First-principles data

## one additional He atom incorporated in an amorphous Ti₄₂Si₈N₅₀ matrix, averaged over cells, highest saddle of the easiest percolating path
DFT-r2SCAN results
remark: a learned potential made the glass
nearest-neighbour distance of He: 1.88 Å
CN(He): 3.3